Simulation summary

[DFT (r2SCAN)] CuAu-I ordered In₀.₅Ga₀.₅As [P4̄m2, tetragonal], Pd_Ga, In and Ga in alternate (001) planes (the real alloy is mostly random), charge +1 (remark: such values missed their lab check, which had only other elements; one k-point can split like atoms by about 0.3 eV): initial-state In 3d binding-energy shift from the perfect crystal (mean over 4 atoms 4.0 Å from the defect's centre) = 0.21 eV, initial-state Ga 2p binding-energy shift from the perfect crystal (mean over 2 atoms 4.2 Å from the defect's centre) = 0.11 eV, initial-state In 3d binding-energy shift from the perfect crystal (mean over 4 atoms 4.2 Å from the defect's centre) = 0.16 eV, initial-state Ga 2p binding-energy shift from the perfect crystal (one atom 4.3 Å from the defect's centre) = -0.09 eV